Calculated properties

r2SCAN+rVV10 gives a Cl atom (in CH3AlClO3; bonded to Al; accepting an H bond from O) of the adsorbed product of the step O-AlMeCl* + O3 → O-AlCl(OOOMe)* (earlier: AlMe2Cl monomer binds at O-H and loses Me as CH4) on (0001)-oriented α-Al2O3 with its surface hydroxylated to 15.3 bridging OH per nm² (surface coverage 0.73 nm⁻²) (remark: the product may have lower forms) a bonded Cl–Al distance of 2.31 Å, a H···acceptor distance of the hydrogen bond accepted from O of 2.19 Å and a height relative to the topmost heavy atom of the surface before adsorption of 2.6 Å. r2SCAN+rVV10 gives a Cl atom (bonded to Al of the surface; accepting an H bond from N) of reacted BCl3 (split into BCl2F (with F from the slab, with no bond to the surface) and Cl (on Al)) on AlN(10-10), with one F on each top Al and one H on each top N (coverage 1.08 per nm²) (remark: other products may be lower) a Cl–Al bond length to the surface of 2.12 Å, a H···acceptor distance of the hydrogen bond accepted from N of 2.56 Å and a height relative to the topmost heavy atom of the surface before adsorption of 0.5 Å. r2SCAN+rVV10 gives a Cl atom (in AlCl2; bonded to Al, and to Ga of the surface; accepting an H bond from O) of the adsorbed product of the step O-H* + AlCl3 → O-AlCl2* + HCl on hydroxylated (010) surface of β-Ga2O3 with OH densities of 5.8 nm⁻² (terminal) and 5.8 nm⁻² (bridging) (surface coverage 0.73 nm⁻²) (remark: the product may have lower forms) a bonded Cl–Al distance of 2.30 Å, a Cl–Ga bond length to the surface of 2.55 Å, a H···acceptor distance of the hydrogen bond accepted from O of 2.43 Å and a height relative to the topmost heavy atom of the surface before adsorption of 0.2 Å.